Simulation summary

Formula  Case  Method  Near-Fermi-level density of states (DOS, window half-width ≈ 0.2 eV) [states/eV per atom]
CuO2Br  (11-20) thin film, about 9 Å thick (on the ordered crystal's own axes), with Ag for the outermost Cu  PBEsol  0.686